Computed values

formula & space group & case & functional & remark & result \\
\hline
one extra H2O molecule (intact or dissociated into two OH groups) in a-InGaZnO$_4$ (cooling rate 3 K/ps) & - & at a site beside a void where it rests at charge 0 as two hydroxyls, with O bonded to Ga at 1.92 Å, Zn at 1.96 Å, and O bonded to Ga at 1.92 Å, Zn at 2.06 Å, In at 2.28 Å & DD-PBE0 & a learned potential made the glass; not checked against measurements, and a related check on crystals missed; one site in one model & energy difference ΔE (two hydroxyls minus intact molecule) -0.92 eV \\
the aqueous cleavage of the Si-O bond of Si(CH3)(OH)2-OSiH3 (a cluster model of a low-k organosilicate) by OH⁻ with N(CH3)4⁺ & - & 3 further explicit waters, etchant at 1 mol/L, its parts already together, associative path & ωB97M-V/SMD//B3LYP-D4 & this method missed its lab check & gas-phase ΔE$_{el}$ part of the activation Gibbs energy at 25 °C 53.0 kJ mol⁻¹; continuum solvation contribution to ΔG‡ at 25 °C -4.5 kJ mol⁻¹; contribution of the zero-point energy change to the free energy of activation at 25 °C 4.1 kJ mol⁻¹; thermal enthalpy part of the Gibbs energy barrier at 25 °C -6.6 kJ mol⁻¹; −TΔS contribution to ΔG‡ at 25 °C 15.2 kJ mol⁻¹ \\
amorphous In-Ga-Zn oxide (In:Ga:Zn = 3:1:1) & - & In atom (with a share of the trapped electrons; neighbours O at 2.14, 2.15, 2.31 and 2.33 Å; nearest metal In at 3.04 Å; 2.55 Å from the defect) at interstitial H (charge -1; as a hydroxyl; nearest metals In at 2.5 Å, In at 2.6 Å, In at 2.7 Å, Zn at 2.8 Å and In at 2.8 Å) & HSE06 ΔSCF on r2SCAN geometries & not checked against measurements; a learned potential made the glass; metals trap two of the electrons, and in HSE06 such forms are almost never as stable as charge +1; includes a lasting rearrangement of the glass; without the cell's charged background, about 0.2 eV higher per unit of positive charge & In 3d binding energy relative to the average for indium in the defect-free film -0.47 eV \\
LaRh$_3$ & P6$_3$/mmc & r²SCAN geometry & r2SCAN+SOC + Boltzmann transport with a constant mean free path & not checked against measurements & [ρ(B) − ρ(0)]/ρ(0) (orbital, B ⊥ J, mean of three axes, Bλ = 100 T nm) 5.6 %; [ρ(B) − ρ(0)]/ρ(0) (orbital, B ⊥ J, mean of three axes, Bλ = 1000 T nm) 110 %; longitudinal orbital magnetoresistance Δρ/ρ at Bℓ = 100 T nm, averaged over three axes 1.5 %; longitudinal orbital magnetoresistance Δρ/ρ at Bℓ = 1000 T nm, averaged over three axes 15 % \\